## Ru(PF<sub>3</sub>)<sub>5</sub>(ads) on Ru(0001)
r2SCAN+rVV10//rev-vdW-DF2 results
remark: the same calculation in rev-vdW-DF2 missed its lab check
adsorbate binding energy (negative = attractive): -0.79 eV
ΔE<sub>form</sub> (ref. Ru(s), HF(g), PH<sub>3</sub>(g), H<sub>2</sub>(g)): -11.29 eV

## reaction CH3NH2* → CH3* + NH2* on Si/Ti-terminated C54-TiSi2(131) (axes a < b < c)
optB88-vdW//rev-vdW-DF2 results
remark: the same calculation in rev-vdW-DF2 missed its lab check
energy barrier for the surface reaction from the adsorbed initial state: 1.85 eV
energy of the activated complex relative to the reactant in the gas phase: 0.19 eV

## reaction C<sub>2</sub>H<sub>4</sub>* + O* → CH<sub>2</sub>CH* + OH* on the Mo(321) surface
r2SCAN+rVV10//rev-vdW-DF2 results
remark: the same calculation in rev-vdW-DF2 missed its lab check
E<sub>a</sub> relative to separately adsorbed reactants: 1.33 eV

## the aqueous conversion of [Ta(HPO4)(OH)4(H2O)]⁻ (octahedral, singlet, ligand bound by 1 phosphoryl O, protonated at phosphoryl O) to [Ta(H2PO4)(OH)5]⁻ (octahedral, singlet, ligand bound by 1 phosphoryl O, protonated at phosphoryl O ×2), balanced by liquid water; ligand, in any protonation state: phosphate
r2SCAN-D4/SMD//B3LYP-D4 with no outer waters results
remark: not checked against measurements
standard Gibbs energy difference (products − reactants) at 25 °C: 4.6 kJ mol⁻¹

## amorphous oxide with a metal composition of In:Ga:Zn = 2:2:1, O atom (neighbours Ga at 1.95 Å (which has 5 O), Zn at 2.09 Å (5 O), In at 2.11 Å (5 O), In at 2.15 Å (6 O)), quenched structure 6, no defects
r2SCAN ΔSCF results
remark: not checked against measurements; a learned potential made the glass
O 1s BE shift vs. mean O BE of the defect-free film: -0.11 eV

## baddeleyite-type HfO<sub>2</sub>, Hf vacancy defect complexed with Si at the Hf position, charge -3, spin 1/2, about C1 symmetry, nucleus: Hf with 7 O at 2.04 to 2.24 Å, 2.21 Å from the atom with the most spin
r2SCAN on HSE06 geometries results
remark: the isotropic part lacks core polarization
A<sub>iso</sub>(¹⁷⁷Hf): -18.8 MHz
dipolar ¹⁷⁷Hf hyperfine coupling constant T (A∥ = a<sub>iso</sub> + 2T): -0.64 MHz

## hydroxylated m-ZrO<sub>2</sub>(-111), bridging OH coverage 4.5 nm⁻², reaction C4H9S* + H* → BuSH at a full inhibitor layer of butanethiol (bound by BuSH + OH* → C4H9S* + H2O; 3.0 per nm²), 1.33 nm² periodic slab model
HSE06-D3(BJ)//r2SCAN+rVV10 results
remark: r2SCAN+rVV10 missed its lab check on layers' densities and losses
activation energy barrier: 1.08 eV
reaction energy before product desorption: 1.05 eV
overall reaction energy to the desorbed, non-interacting products: 2.24 eV
desorption energy of the gaseous by-product: 1.18 eV

## rutile TiO<sub>2</sub> with 2 Ti replaced by Al and 1 oxygen vacancy in a supercell of 16 formula units, lowest arrangement found, (100) film at -1% biaxial strain, space group Cm, the ideal rutile cell's axes, single domain at 0 K and fixed strain
DFT (PBEsol) results
remark: the same calculation in r2SCAN+rVV10 missed its lab check; the rutile cell can't hold a distortion that may lower it; the cell is polar, so this may be a frozen ferroelectric's response; r2SCAN+rVV10 missed a lab check of how strain shifts anatase's soft mode; undoped rutile TiO2 comes out much too soft
out-of-plane ΔP at 1 MV/cm (softer polarity): 9.44 μC cm⁻²
energy stored per unit volume at a through-thickness field of 1 MV/cm of the softer polarity: 4.20 J/cm³

## 5-atom Pt cluster on hydroxylated α-Al<sub>2</sub>O<sub>3</sub>(0001), with 15.3 bridging OH per nm², lowest-energy structure found, unreacted with the surface
DFT (PBEsol) results
remark: the same calculation in r2SCAN+rVV10 missed its lab check
average adatom–adatom binding energy per atom of the cluster, isolated-adatom reference (positive = attractive): 1.82 eV
detachment energy of one atom to an isolated adatom: 2.63 eV
formation energy per atom with respect to bulk metal: 2.39 eV
energy required to break up into separate 3- and 2-atom clusters on the surface: 3.32 eV

## wurtzite Ga0.75Sc0.25N with Gd on 2.08% of the cation sites, stress-free, one quasi-random Ga35Sc12GdN48 cell, uniform polarization reversal through the layered hexagonal structure
r2SCAN+rVV10 results
remark: this method missed its lab check; real films switch at far lower fields
intrinsic coercive field from the maximum slope of the switching path, forward: 25.2 MV/cm
backward intrinsic coercive field (maximum-slope estimate from the switching path): 25.0 MV/cm

## an extra Bi atom in amorphous Si3N4, charge +1, mean over cells' lowest sites
r2SCAN meta-GGA results
remark: this method missed its lab check; a learned potential made the glass; the guest binds to a flaw of the glass in some cells
nearest-neighbour distance from Bi: 2.29 angstrom

## TiO<sub>2</sub> (amorphous, 4.1 OH/nm²) with the adsorbate from O-H* + Ru(PhEt)(Et-chd) → O-Ru(PhEt)(Et-chd·H)*, reaction Ru(PhEt)(Et-chd·H)* + H2 → Ru(Et-chd·H)(H2)* + PhEt (with the co-reactant's H-H bond parted), 1.46 nm² supercell, gas pressure 10 Pa
transition-state theory on rev-vdW-DF2//r2SCAN+rVV10 results
remark: not checked against measurements; a lower path may exist; from a constrained structure, not a true saddle; one patch of a glass that a learned potential made; the precursor's own reaction is doubtful; with estimated vibrations
activation energy for reaction out of the adsorbed state from the Arrhenius equation at 250 °C: 0.60 eV
decadic logarithm of the rate coefficient in s⁻¹ for reaction out of the adsorbed state at 250 °C: 5.8
log10 of the reactive sticking probability at 250 °C: -6.8